Simulation summary

formula, system, method, remark, weight of Co-centered 3d orbitals in the vertical-ionization hole orbital [%], weight of Co-centered 4s orbitals in the vertical-ionization hole orbital [%], root-mean-square radius of the orbital emptied on vertical ionisation [Å]
gaseous Co(CO)(NO)(thf), name: carbonyl(nitrosyl)(tetrahydrofuran)cobalt, ωB97M-V//ωB97X-D3(BJ), spin-contaminated, 90, 7, 0.9